First-principles data

CeIr2 in Fd-3m, No. 227 was studied in r²SCAN, where its modulus of rigidity equals 77.2 GPa and its Young's modulus (Y) equals 206 GPa.
Within GGA-PBE, MnFe3 in P63/mmc, No. 194 (NSP calculation) is found to have a modulus of rigidity of 182 GPa and a Young's modulus (Y) of 452 GPa.
Within r²SCAN, NaCd2F5 in C2/c, No. 15 is found to have a modulus of rigidity of 19 GPa and a Young's modulus (Y) of 53 GPa.
tantalum monophosphide in P-6m2, No. 187 was studied in GGA-PBE, where its modulus of rigidity equals 125 GPa and its Young's modulus (Y) equals 311 GPa.
C14 Laves phase LuOs2 was studied in r²SCAN, where its modulus of rigidity equals 56 GPa and its Young's modulus (Y) equals 157 GPa.
Within r²SCAN, TiWB2 in Amm2, No. 38 is found to have a modulus of rigidity of 239.6 GPa and a Young's modulus (Y) of 565 GPa.
LaThSi2 in Amm2, No. 38 was studied in r²SCAN, where its modulus of rigidity equals 40 GPa and its Young's modulus (Y) equals 102 GPa.
Within r2SCAN+rVV10, BaMn(BO3)2 in R-3, No. 148 is found to have a modulus of rigidity of 49 GPa and a Young's modulus (Y) of 130 GPa.
Within GGA-PBE, Ni4CoFe4S8 in F-43m, No. 216 is found to have a modulus of rigidity of 58 GPa and a Young's modulus (Y) of 150 GPa.
Within r²SCAN, Ta3Re3Si2B in P-62m, No. 189 is found to have a modulus of rigidity of 160.7 GPa and a Young's modulus (Y) of 408 GPa.
Within r²SCAN, Th3CoNi2Ga3 in P-62m, No. 189 is found to have a modulus of rigidity of 45 GPa and a Young's modulus (Y) of 118 GPa.
LiBeAs in P63/mmc, No. 194 was studied in r2SCAN+rVV10, where its modulus of rigidity equals 39.4 GPa and its Young's modulus (Y) equals 94.6 GPa.